bare β-Si3N4(0001), surface Si atom (bonded to 3 N, and to Cl of the adsorbate; 0.2 Å below the adsorbate-free surface's top heavy atom) beside the adsorbed product of the step HfCl3* → HfCl2* + Cl* (earlier: HfCl4 dissociates at its bond to Cl), coverage 0.67 per nm² | r²SCAN+rVV10 (remark: the surface is metastable, as it has a lower form; the product may have lower forms) | distance from Si to its nearest bonded N neighbour: 1.63 Å | longest Si-N bond distance: 1.79 Å | length of the Si-Cl bond to the adsorbed species: 2.05 Å